DD-r2SCAN run on beta-Si3N4 (P63/m), Si on N's site, on the N site with 3 Si neighbours at a mean 1.73 Å, net spin 0 μB at charge +1 and 1 μB at charge 0 (remark: one charge is never the lowest (negative U)) finished: (1+/0) defect level above the top of the valence band = 4.15 eV, (1+/0) defect level below the bottom of the conduction band = 2.80 eV
DD-RSH-CAM run on 3C-carborundum (No. 216), W-for-C substitution (remark: spin-orbit coupling matters here, and is left out; less sure for a partly filled d or f shell; a charge may not be stable) finished: (4+/2+) defect level above the top of the valence band = 0.04 eV, (4+/2+) defect level below the bottom of the conduction band = 2.40 eV
G₀W₀@r2SCAN + r2SCAN relaxation energies run on monoclinic HfO2 (P21/c), N on O's site, on the 4e site with 3 Hf + 1 O neighbours at a mean 2.19 Å (remark: a charge may not be stable; an unsure finite-size correction; the carriers may be the host's own; the host's gap may be too narrow; not converged with the cell's size; not checked against measurements) finished: (5+/4+) defect level above the top of the valence band = 0.23 eV
r2SCAN+rVV10 run on Rh on W's site in free-standing monolayer 2H-WSe2 (remark: such values missed their lab check) finished: (0/1−) defect level above the top of the valence band = 1.18 eV, (0/1−) defect level below the bottom of the conduction band = 0.52 eV, (0/-1) transition level referenced to vacuum = -4.17 eV, (1−/2−) defect level above the top of the valence band = 2.15 eV, (1−/2−) defect level below the bottom of the conduction band = -0.45 eV, (-1/-2) transition level referenced to vacuum = -3.19 eV
DFT-HSE06 run on HfZrO4 (Pc), Pt on Hf's site, net spin 0 μB at charge -2 and 1 μB at charge -3, in a metastable form at charge -2 (remark: it has rearranged away from the named sites; one charge is never the lowest (negative U)) finished: (2−/3−) defect level above the top of the valence band = 4.14 eV, (2−/3−) defect level below the bottom of the conduction band = 1.48 eV